Computed values

DFT-HSE06 predicts that C18H14Cl2CoN2 (P2/c) has a computed min. direct gap of 3.61 eV.

DFT-HSE06 predicts that Cs3ThU2O9 (cesium thorium uranium oxide) (P3m1) has a computed min. direct gap of 3.04 eV.

DFT-HSE06 gives europium oxyfluoride (EuOF) (P4/nmm) a computed min. direct gap of 3.04 eV.

DFT-HSE06 gives LaYCu2O2Te2 (P4mm) a computed min. direct gap of 2.37 eV, a computed band gap in the presence of spin-orbit coupling of 1.78 eV and a computed SOC-corrected minimum direct gap of 2.15 eV.

DFT-HSE06 predicts that Rb2B2P2O9 (P-1) has a computed min. direct gap of 7.72 eV and a computed band gap in the presence of spin-orbit coupling of 7.55 eV.

DFT-HSE06 gives CsYP4O12 (P21/c) a computed min. direct gap of 7.66 eV and a computed band gap in the presence of spin-orbit coupling of 7.67 eV.

DFT-HSE06 predicts that Sr2CuO2Cl (R-3m) has a computed min. direct gap of 4.28 eV and a computed band gap in the presence of spin-orbit coupling of 4.18 eV.

DFT-HSE06 gives RbLuMnSe3 (rubidium lutetium manganese selenide) (Cmcm) a computed min. direct gap of 3.10 eV.

GW (G0W0@r2SCAN) gives SrRh2(P2O7)2 (P-1) a computed min. direct gap of 4.08 eV, a Z factor at the valence band edge of 0.76, a quasiparticle renormalization factor Z at the CBM of 0.77, a computed band gap in the presence of spin-orbit coupling of 4.02 eV and a computed SOC-corrected minimum direct gap of 4.08 eV.

DFT-HSE06 predicts that NaMn2VF8 (Cmmm) has a computed min. direct gap of 3.40 eV.

DFT-HSE06 predicts that LiSrBO3 (P21/c) has a computed min. direct gap of 6.49 eV and a computed band gap in the presence of spin-orbit coupling of 6.23 eV. In experiments on LiSrBO3 (P21/c), the optical gap is 5.81 eV (powder, sol-gel phosphor host, Gd-doped samples studied, diffuse reflectance).

DFT-HSE06 gives Ba2TiSe4 (barium titanium selenide) (Pnma) a computed min. direct gap of 2.36 eV and a computed band gap in the presence of spin-orbit coupling of 2.34 eV.

r2SCAN+rVV10 predicts that C18H20O8P2Pb (C2) has a computed min. direct gap of 4.42 eV and a computed band gap in the presence of spin-orbit coupling of 4.34 eV.

DFT-HSE06 predicts that BaLa2TiN4 (barium lanthanum titanium nitride) (Cmcm) has a computed min. direct gap of 2.06 eV and a computed band gap in the presence of spin-orbit coupling of 1.95 eV.

DFT-HSE06 predicts that La2AgGaTe5 (lanthanum silver gallium telluride) (Cmc21) has a computed min. direct gap of 1.03 eV, a computed band gap in the presence of spin-orbit coupling of 0.82 eV and a computed SOC-corrected minimum direct gap of 0.92 eV.

DFT-HSE06 predicts that La2GdB10O19 (C2) has a computed min. direct gap of 3.74 eV.